compound	space group	system	method	remark	result
HfZrTi<sub>2</sub>O<sub>8</sub>	#21	-0.75% equibiaxial strain in (001)	PET-OMat-S (machine-learned potential)	-	energy relative to the unstrained cell 0.882 meV/atom; mean in-plane stress, positive in tension -1.450 GPa
ZrO2	P42/nmc	-2.25% uniaxial strain along [110], other dimensions held	PET-MAD-S 1.6 (machine-learned potential)	-	energy relative to the unstrained cell 8.230 meV/atom; uniaxial stress, positive in tension -10.62 GPa
RuCu<sub>2</sub>Al<sub>6</sub>	#139	(001)-plane biaxial strain: +3%, cell clamped out of plane	PBEsol	doubtful	energy relative to the unstrained cell 19.99 meV/atom
Ba<sub>2</sub>ZrTiO<sub>6</sub>	#225	(001)-plane biaxial strain: +2%, cell clamped out of plane	PET-OMat-S (machine-learned potential)	-	energy relative to the unstrained cell 12.27 meV/atom; mean in-plane stress, positive in tension 6.581 GPa
Ag<sub>4</sub>In	#187	+2.4% equibiaxial strain in (0001)	PBEsol	doubtful	energy relative to the unstrained cell 8.622 meV/atom
WMoSTe<sub>3</sub>	#156	under +3.6% shear between [11-20] and [0001]	rVV10	-	energy relative to the unstrained cell 1.476 meV/atom; shear stress 0.518 GPa
Co<sub>2</sub>PdPtNi<sub>2</sub>	#156	+0.8% [0001] uniaxial strain	EAM (force field)	-	energy relative to the unstrained cell 0.507 meV/atom; uniaxial stress, positive in tension 1.641 GPa
HfSn2SiO8	Pmmm	-2% biaxial strain in the (001) plane	SevenNet-0 (machine-learned potential)	-	energy relative to the unstrained cell 17.12 meV/atom; mean in-plane stress, positive in tension -12.48 GPa
lithium niobate	#33	+2.4% equibiaxial strain in (001)	RPBE	doubtful: it includes the strain energy of another functional's geometry	energy relative to the unstrained cell -4.811 meV/atom
Cs2ScTlCl6	Fm-3m	+1.6% biaxial strain in the (001) plane, other dimensions held	MACE-MPA-0 (machine-learned potential)	-	energy relative to the unstrained cell 2.607 meV/atom; mean in-plane stress, positive in tension 0.699 GPa
B2AlP2As	P3m1	+2.4% uniaxial strain along [0001], other dimensions held	TPSS	-	energy relative to the unstrained cell 7.636 meV/atom; uniaxial stress, positive in tension 6.568 GPa
YScTa2O8	P2	-1.5% uniaxial strain along [100]	MACE-MPA-0 (machine-learned potential)	-	energy relative to the unstrained cell 1.328 meV/atom; uniaxial stress, positive in tension -2.201 GPa
lead iron tantalate	#123	(001)-plane biaxial strain: +2.4%, cell clamped out of plane	PBEsol	not the ground state; doubtful	energy relative to the unstrained cell 17.58 meV/atom
cubic indium phosphide	#216	-0.5% equibiaxial strain in (001)	GFN1-xTB (tight binding)	-	energy relative to the unstrained cell 0.315 meV/atom; mean in-plane stress, positive in tension -0.393 GPa
InGaAlN<sub>3</sub>	#156	(0001)-plane biaxial strain: +2.25%, cell clamped out of plane	PET-OMat-S (machine-learned potential)	-	energy relative to the unstrained cell 13.96 meV/atom; mean in-plane stress, positive in tension 7.410 GPa
LaMnSi2	Cmcm	+3.6% biaxial strain in the (100) plane, other dimensions held	SevenNet-l3i5 (machine-learned potential)	-	energy relative to the unstrained cell 27.66 meV/atom; mean in-plane stress, positive in tension 5.969 GPa
SnGeO4	Cmmm	+1.5% uniaxial strain along [010]	r2SCAN	-	energy relative to the unstrained cell 2.971 meV/atom; uniaxial stress, positive in tension 6.297 GPa
PtCu<sub>6</sub>	#166	-1% equibiaxial strain in (0001)	EAM (force field)	-	energy relative to the unstrained cell 2.017 meV/atom; mean in-plane stress, positive in tension -2.765 GPa
3R-gallium selenide	-	+1% equibiaxial strain in (0001)	LDA	-	energy relative to the unstrained cell 1.683 meV/atom; mean in-plane stress, positive in tension 1.153 GPa
NbV	Cmmm	+1.5% shear strain between [100] and [001]	MACE-MPA-0 (machine-learned potential)	-	energy relative to the unstrained cell 0.053 meV/atom; shear stress 0.075 GPa
lithium tantalate	#63	-2% equibiaxial strain in (100)	PBEsol	-	energy relative to the unstrained cell 7.534 meV/atom; mean in-plane stress, positive in tension -4.254 GPa
calcium chloride	#225	+2% equibiaxial strain in (001)	PBE+D4	-	energy relative to the unstrained cell 6.238 meV/atom; mean in-plane stress, positive in tension 1.926 GPa
NaCl-type erbium antimonide	-	-1% equibiaxial strain in (111)	SevenNet-l3i5 (machine-learned potential)	-	energy relative to the unstrained cell 1.296 meV/atom; mean in-plane stress, positive in tension -0.711 GPa
Pt<sub>2</sub>NiCu<sub>9</sub>	#123	-3% equibiaxial strain in (110)	r2SCAN	-	energy relative to the unstrained cell 20.84 meV/atom; mean in-plane stress, positive in tension -8.857 GPa
TiMoRh<sub>3</sub>Co<sub>3</sub>	#99	+1.6% equibiaxial strain in (001)	PET-OMat-S (machine-learned potential)	-	energy relative to the unstrained cell 6.619 meV/atom; mean in-plane stress, positive in tension 5.006 GPa
α-boron	#166	+3% [1-100] uniaxial strain, lateral dimensions fixed	PET-MAD-S 1.6 (machine-learned potential)	-	energy relative to the unstrained cell 8.167 meV/atom; uniaxial stress, positive in tension 11.69 GPa
MgAgAs-type ScAuSn	-	+1.5% [001] uniaxial strain	r2SCAN	-	energy relative to the unstrained cell 1.548 meV/atom; uniaxial stress, positive in tension 1.462 GPa
Ni2Cu3Al	Pm	+2.4% biaxial strain in the (001) plane, other dimensions held	EAM (force field)	-	energy relative to the unstrained cell 8.722 meV/atom; mean in-plane stress, positive in tension 4.493 GPa
Mg<sub>3</sub>ZnS<sub>3</sub>Se	#25	-3% equibiaxial strain in (001)	PBEsol	-	energy relative to the unstrained cell 7.683 meV/atom; mean in-plane stress, positive in tension -1.851 GPa
Cu2SSe	P3m1	+1% biaxial strain in the (0001) plane	PET-OMat-S (machine-learned potential)	-	energy relative to the unstrained cell 2.055 meV/atom; mean in-plane stress, positive in tension 1.748 GPa
Ni<sub>2</sub>AgCu<sub>3</sub>	#6	-1.2% equibiaxial strain in (001)	PET-OMat-S (machine-learned potential)	-	energy relative to the unstrained cell 3.366 meV/atom; mean in-plane stress, positive in tension -3.750 GPa
tellurium	#221	(001)-plane biaxial strain: +2%, cell clamped out of plane	rSCAN	doubtful	energy relative to the unstrained cell 9.341 meV/atom